Simulation summary

Ru3Al2B2 (Cmmm, orthorhombic) was studied in DFT (r2SCAN), where its centroid of the occupied ruthenium d states equals -3.38 eV.